First-principles data

| compound | symmetry | theory | average Bader volume per Li atom [Å³] | average Bader volume per Au atom [Å³] | average Bader volume per Th atom [Å³] | average Bader volume per Te atom [Å³] |
|---|---|---|---|---|---|---|
| orthorhombic LiAuThTe₃ | Cmcm, #63 | r²SCAN+rVV10 | 4.7 | 25.6 | 22.9 | 42.3 |